[HSE06] CdCaK2Sb2 (space group P-4m2, No. 115), uniaxial strain ∥ [100]: +2.4%: lattice constant c = 8.347 Å, ρ_calc = 3.694 g/cm3, mean nearest-neighbor separation = 3.249 Å, minimum first-shell distance around K = 3.623 Å, maximum first-shell K–neighbour separation r_max = 3.921 Å, avg. transverse strain εT = -0.491 %
[SG4] Pb3Sn3S2Se4 (space group P-3m1), +0.75% uniaxial strain along [1-100]: total energy per atom referenced to zero strain = 0.247 meV atom⁻¹, tension-positive uniaxial stress = 0.420 GPa
[HSEsol] titanium trialuminide (space group Pmmm, No. 47) (remark: doubtful): Fermi velocity averaged over the Fermi surface = 5.877 10⁵ m/s
[LDA] CdSb2 (space group P43212, No. 96): calculated bandgap energy = 0.57 eV
[MACE-MPA-0 (machine-learned potential)] Ca8CdPd3 (space group P422): bulk modulus K = 31 GPa
[r2SCAN+SOC] Sn2BaRb2Te4 (space group C2/m, No. 12) (remark: doubtful): directionally averaged hole effective mass (harmonic mean) = 0.843 m0
[r2SCAN] Al3GaN3As (space group P3m1, No. 156), -1.6% isotropic strain within the (0001) plane: lowest zone-center optical phonon frequency (negative if imaginary) = 69.94 cm-1
[DD-PBE0] Li3PTeSe3 (space group Cm, No. 8): calculated bandgap energy = 2.87 eV